Computed values

r2SCAN predicts that Y2IrGa (P21/m, no. 11) has a B0 of 87 GPa.

r2SCANh gives Ga2TeS2 (I41md, no. 109) a theoretical Eg (direct) of 3.21 eV, a theoretical Eg (with SOC) of 3.02 eV, a ρ of 4.23 g/cm³ and an energy relative to competing phases of -22 meV per atom.

r2SCAN predicts that the (213) face of MnPd2Ag (I4/mmm, no. 139) has a surface energy σ of 1.49 J/m2.

r2SCAN+rVV10 gives ErUPt6 (P4/mmm, no. 123) a V/N of 17.1 Å3/atom.

HSE06 predicts that CsYHgSe3 (Cmcm, no. 63) has a net magnetic moment μ of 0.00 μB/atom.

HSE06 with independent particles gives Fe2Ti2O7 (C2/m, no. 12) an Abbe number from the HSE06 band structure of 20.4, an ε∞ (HSE06-IPA) of 4.27 and an α at 193 nm based on the HSE06 electronic structure of 56.73 per μm.

r2SCAN predicts that Ba4MgSi2N6 (Fddd) has a B0 of 81 GPa.

HSE06, intrinsic part, bands filled at 300 K gives PdSbTe (P213) a spin-Hall conductivity (SHC) at the HSE06 level of 450 ħ/e S/cm and a HSE06 spin Hall conductivity with spin polarization parallel to the spin current of 140 ħ/e S/cm.

HSE06+D3 predicts that GaAlN2 (I-42d, no. 122) has a V/N of 10.6 Å3/atom.

r2SCAN+rVV10 predicts that SnGe2O6 (P42/mnm) has a shear modulus of 126 GPa and a Young's modulus of 322 GPa.

r2SCAN gives the (211) face of Tl2Pt2O7 (Fd-3m, no. 227) (remark: may be polar) a surface energy σ of 1.83 J/m2.

r2SCAN+rVV10 gives CdIn4Sb4S (I-4, no. 82) an E_f of -0.24 eV/atom.

r2SCAN predicts that the (112) face of PtZn3 (I4/mmm, no. 139) has a vacuum work function of 4.74 eV.

r2SCANh gives cubic Tl2O3 (NSP calculation) an E_f of -0.75 eV/atom. Experiment gives Tl2O3 (Ia-3) a formation enthalpy of -98 kcal/mol (298 K).

r2SCAN+U gives Ba2SrY2Cu2PtO10 (C2/m, no. 12) a ρ of 6.73 g/cm³ and an energy relative to competing phases of -7 meV per atom.

strained cells' levels (r2SCAN, without spin-orbit coupling) predicts that chalcopyrite CuGaTe2 has a hole deformation potential Ξh of 2.4 eV.

anisotropic Eliashberg theory in r2SCAN gives D88 Zr5Si3 a superconducting transition temperature from anisotropic Eliashberg theory in r2SCAN, including any correction for spin-orbit coupling of 0.0 K.

r2SCAN gives the (130) face of Ti4O5 (I4/m, no. 87) a surface energy σ of 1.11 J/m2.

r2SCAN predicts that CrB-type TaB has a net magnetic moment μ of 0.00 μB/atom.

HSE06 predicts that Ca(N3)2 (Fddd, no. 70) has a theoretical bandgap energy of 4.77 eV.

r2SCAN gives HfTiZnN (Cmcm, no. 63) a net magnetic moment μ of 0.00 μB/atom.

Boltzmann equation in r2SCAN+U gives LiNiRhF6 (P42nm, no. 102) a wave-like tunneling fraction of the lattice thermal conductivity at 300 K from the Boltzmann transport equation with r2SCAN+U of 4.91 % and a mean relative phonon linewidth at 300 K (r2SCAN+U) of 2.4 %.

r2SCAN's bands fitted to HSE06's (without spin-orbit coupling) gives CdZn3Se4 (Pmn21) (temperature: 600, bands: hse06, carriers: holes, doping: 19) an electronic gap of the bands employed (HSE06 hybrid functional) of 2.11 eV.

r2SCAN+rVV10 predicts that CuCdGaS3 (Cc, no. 9) has a net magnetic moment μ of 0.00 μB/atom.